Calculated properties

Q: What does r2SCAN give for AlBO4Sr in P63, No. 173?
A: The density is 3.82 g/cm³ and the cohesive energy is 6.37 eV/atom.

Q: What does r2SCAN+rVV10 give for TlBi2CuTe4 in Cmc21?
A: The formation energy is -0.22 eV per atom.

Task: estimate the PBE result for ordered Cs0.2Li0.8F in P-42m, No. 111.
Answer: volume 15.2 Å³ per atom

Task: estimate the r2SCAN result for LiTlF4 in Cmmm.
Answer: net magnetic moment 0.00 μB per atom

Q: What does r2SCAN+rVV10 give for Br2KTl in Amm2, No. 38?
A: The net magnetic moment is 0.00 μB per atom.

Q: What does PBE give for LiMg3MnTe5 in C2221, No. 20?
A: The density is 3.90 g/cm³, the energy above competing phases is 87 meV/atom, the cohesive energy is 2.85 eV/atom and the states at Fermi level is 0.43 per eV per atom.

Task: estimate the r2SCAN+U result for CaF6Mn2 in Pmn21, No. 31.
Answer: formation energy -3.31 eV per atom

Q: What does PBE give for KScSe2 in R-3m?
A: The volume is 26.5 Å³ per atom.